{"formula": "B5PN2Sb2", "sg": "Imm2", "xc": "PBEsol", "N(E) within ~0.2 eV of EF [states/eV per atom]": 0.106}
{"formula": "Hf2Ge", "sg": "I4/mcm", "case": "under uniaxial strain of +3% in the [110] direction, other dimensions fixed", "xc": "r²SCAN", "N(E) within ~0.2 eV of EF [states/eV per atom]": 0.381, "uniaxial stress (tension positive) [GPa]": 7.023}
{"formula": "Lu2C2N4O", "sg": "C2/c", "xc": "r2SCAN+rVV10", "remark": "doubtful: it includes the strain energy of another functional's geometry", "formation energy [eV/atom]": -1.51}
{"formula": "Lu3Al7", "sg": "Cmmm", "xc": "PBEsol", "lowest q = 0 optical phonon frequency ν_opt (minus sign if imaginary) [cm-1]": 34.63}
{"formula": "FeCu4S5", "sg": "I-4", "xc": "r²SCAN", "atomic volume [A^3/atom]": 17.5}
{"formula": "TiV4W", "sg": "F-43m", "xc": "PBEsol", "Voigt-Reuss-Hill Poisson ratio ν_VRH": 0.401, "polycrystalline longitudinal elastic wave velocity vl [km/s]": 5.546, "transverse wave speed cT in a polycrystalline solid [km/s]": 2.257, "Debye temperature from elastic constants [K]": 315.7}
{"formula": "C14H24N2NiO15P4", "sg": "C2/c", "xc": "r2SCAN+rVV10", "remark": "without LO-TO splitting", "top zone-centre optical mode [cm-1]": 3445}
{"formula": "InBN2", "sg": "R3m", "xc": "PET-OMAD-S (machine-learned potential)", "remark": "without LO-TO splitting", "top zone-centre optical mode [cm-1]": 1143}